Simulation summary

- In<sub>2</sub>Ga<sub>2</sub>PSb<sub>3</sub> (space group R3m, no. 160): LDA computed band gap E<sub>g</sub> 0.0 eV
- K<sub>2</sub>NaH<sub>2</sub>F (space group Cm, no. 8), biaxially strained by -1.2% in the (001) plane: r2SCAN+D3(BJ) computed band gap E<sub>g</sub> 3.9 eV
- CuHg2AlTe4 (space group I-4): rVV10 computed band gap E<sub>g</sub> 0.0 eV
- SiBiSe<sub>3</sub> (space group P-31m, no. 162): DSH computed band gap E<sub>g</sub> 1.3 eV
- YTl<sub>2</sub>BiSe<sub>2</sub>S<sub>2</sub> (space group P2/m, no. 10): evGW0@r2SCAN computed band gap E<sub>g</sub> 1.2 eV
- AuGeAs2 (space group C2/m): HSE06 computed band gap E<sub>g</sub> 0.0 eV
- FePd<sub>3</sub> (space group I4/mmm, no. 139): PBEsol+SOC computed band gap E<sub>g</sub> 0.0 eV [observed: FePd3 (Pm-3m): band gap 0 eV (a metal, no gap)]
- NaHS (space group R3m): PBEsol computed band gap E<sub>g</sub> 3.1 eV
- HfPdSi (space group C2/m, no. 12): r²SCAN computed band gap E<sub>g</sub> 0.0 eV
- In<sub>3</sub>Al<sub>2</sub>P<sub>2</sub>Sb<sub>3</sub> (space group R3m, no. 160): HISS computed band gap E<sub>g</sub> 0.6 eV
- BaMgAu<sub>2</sub>Zn (space group F222, no. 22): r²SCAN computed band gap E<sub>g</sub> 0.0 eV
- platinum digermanide (PtGe<sub>2</sub>) (space group Pnnm, no. 58), at the lattice parameters of PtSi<sub>2</sub>: HSE06 computed band gap E<sub>g</sub> 0.0 eV [observed: unstrained PtGe2 (Pnnm): band gap 0 eV (metallic, no gap)]
- BeCu<sub>2</sub>SnTe<sub>4</sub> (space group I-4, no. 82), ε_[100] = -0.8%, uniaxial: HISS computed band gap E<sub>g</sub> 1.2 eV
- LiTlCl2 (space group Cmcm): r²SCAN computed band gap E<sub>g</sub> 3.7 eV
- BaMg<sub>2</sub>AsSb (space group P3m1, no. 156): evGW0@r2SCAN computed band gap E<sub>g</sub> 1.6 eV
- Mo2Si3C5 (space group R3m), -1.5% uniaxial strain along [0001], other dimensions held: HISS computed band gap E<sub>g</sub> 0.0 eV